Simulation summary

crystal  symmetry  functional  remark  formation enthalpy [eV atom⁻¹]
Zr₄PdZn  Cmmm, #65  AM05  doubtful: it includes the strain energy of another functional's geometry  -0.32